Computed values

Compound  Symmetry  Method  Result
Rb2TeSe2  Cmc21  r2SCAN+rVV10  percent change in lattice parameter a per 1% change in volume 0.29; percent change in lattice parameter b per 1% change in volume 0.35; percent c-axis strain at 1% volumetric strain 0.37
Ni3V2O8  Cmce  r2SCAN+U  percent change in lattice parameter a per 1% change in volume 0.37; percent change in lattice parameter b per 1% change in volume 0.30; percent c-axis strain at 1% volumetric strain 0.33
Sr3Al3Ge2SbO14  P321  r²SCAN  percent change in lattice parameter a per 1% change in volume 0.39; percent c-axis strain at 1% volumetric strain 0.23
La2Ni2O5  C2/c  r2SCAN+U  percent change in lattice parameter a per 1% change in volume 0.18; percent change in lattice parameter b per 1% change in volume 0.47; percent c-axis strain at 1% volumetric strain 0.37
rhombohedral La2NiMnO6  R-3  r2SCAN+U  percent change in lattice parameter a per 1% change in volume 0.33; percent c-axis strain at 1% volumetric strain 0.34
Ba2CaC6O6N6  R-3  r²SCAN  percent change in lattice parameter a per 1% change in volume 0.11; percent c-axis strain at 1% volumetric strain 0.78
MnAsSe4  #12  r2SCAN+rVV10  percent change in lattice parameter a per 1% change in volume 0.77; percent change in lattice parameter b per 1% change in volume 0.12; percent c-axis strain at 1% volumetric strain 0.10
CaZnCo2F8  #65  r2SCAN+U  percent change in lattice parameter a per 1% change in volume 0.37; percent change in lattice parameter b per 1% change in volume 0.44; percent c-axis strain at 1% volumetric strain 0.19
ZrTaC2  R-3m  r²SCAN  percent change in lattice parameter a per 1% change in volume 0.34; percent c-axis strain at 1% volumetric strain 0.33
InGeTe3  #162  r2SCAN+rVV10  percent change in lattice parameter a per 1% change in volume 0.15; percent c-axis strain at 1% volumetric strain 0.71
ScAg2  I4/mmm  r²SCAN  percent change in lattice parameter a per 1% change in volume 0.36; percent c-axis strain at 1% volumetric strain 0.28
C40 TiSi2  P6222  r²SCAN  percent change in lattice parameter a per 1% change in volume 0.36; percent c-axis strain at 1% volumetric strain 0.29
Ir2Si  #62  r²SCAN  percent change in lattice parameter a per 1% change in volume 0.33; percent change in lattice parameter b per 1% change in volume 0.28; percent c-axis strain at 1% volumetric strain 0.39
β-MoB  Cmcm  r²SCAN  percent change in lattice parameter a per 1% change in volume 0.35; percent change in lattice parameter b per 1% change in volume 0.33; percent c-axis strain at 1% volumetric strain 0.32
CaSc2O4  Pnma  r²SCAN  percent change in lattice parameter a per 1% change in volume 0.44; percent change in lattice parameter b per 1% change in volume 0.27; percent c-axis strain at 1% volumetric strain 0.29
ordered Hf0.5Ti0.5O2  #88  r²SCAN  percent change in lattice parameter a per 1% change in volume 0.27; percent c-axis strain at 1% volumetric strain 0.46